Calculated properties

Calculations on a phosphorus-on-nitrogen substitution (P(N)) in wurtzite aluminium nitride (P63mc, #186) (charge +3, spin 1/2, about C1 symmetry, nucleus: Al with 4 N at 1.87 to 1.91 Å, 4.98 Å from the atom with the most spin) with hybrid DFT (HSE06) (remark: a lower, rearranged state exists; the isotropic part lacks core polarization) yield an isotropic ²⁷Al hyperfine coupling a of 8.37 MHz and an axial ²⁷Al hyperfine coupling b (A∥ = a + 2b) of 1.98 MHz.
With PBEsol on HSE06 geometries, we obtain for the carbon-nitrogen pair (C(O)–N(O)) in α-aluminum(III) oxide (R-3c, #167) (charge 0, spin 1/2, about C1 symmetry, nucleus: Al with 5 O at 1.86 to 2.02 Å and 1 C at 1.94 Å, 1.94 Å from the atom with the most spin) (remark: the isotropic part lacks core polarization) an isotropic ²⁷Al hyperfine coupling a of -22.6 MHz and an axial ²⁷Al hyperfine coupling b (A∥ = a + 2b) of 1.59 MHz.